DFT results

Crystal & Space group & Case & Functional & Remark & Result \\
\hline
rhombohedral MgWC2 & #166 & - & DFT (r2SCAN) & - & width of the hyperbolic range of photon energy 0.00 eV; chroma C* 12; lightness L* 74; redness a* -2; yellowness b* 12; least plasma energy over polarisations 3.98 eV \\
hexagonal Y3GaN2 & #194 & - & DFT (r2SCAN) & - & energy of formation -1.44 eV per atom \\
cubic ZnV4S8 & #216 & carriers: electrons & hybrid DFT (HSE06) & without spin-orbit coupling & electron mass in HSE06, in the lightest direction 4.43 mₑ; electron mass in HSE06, in the heaviest direction 4.43 mₑ; density-of-states mass of the electrons in HSE06 2.93 mₑ; assured density-of-states mass of the electrons in HSE06 2.93 mₑ; complexity factor of the electrons in HSE06 0.5; assured complexity factor of the electrons in HSE06 0.5 \\
monoclinic CdSb2(210) & #14 & - & r2SCAN+rVV10 & - & surface energy 0.42 J/m² \\
trigonal Pd5CuZn3 & #162 & spin-orbit: if heavy & DFT (r2SCAN) & - & phonon-limited resistivity at 300 K along the best direction in r2SCAN, with any correction for spin-orbit coupling 5.67 μΩ cm; ratio of the highest to the lowest resistivity by direction in r2SCAN, with any correction for spin-orbit coupling 1.42; phonon-limited resistivity at 77 K by Ziman's formula in r2SCAN, with any correction for spin-orbit coupling 1.18 μΩ cm; rise of the phonon-limited resistivity with temperature at 300 K in r2SCAN, with any correction for spin-orbit coupling 0.351 % per K; Drude lifetime of the electrons at 300 K 33.9 fs; plasma energy in r2SCAN 4.79 eV \\
Li2InSb & Fm-3m & - & r2SCAN+rVV10 & - & energy of formation -0.43 eV per atom \\
tetragonal Li2PdAg2 & #123 & - & rev-vdW-DF2 & - & net moment 0.00 μB per atom \\
rhombohedral Ga2WN4 & #148 & - & DFT (r2SCAN) & - & volume 13.7 Å³ per atom \\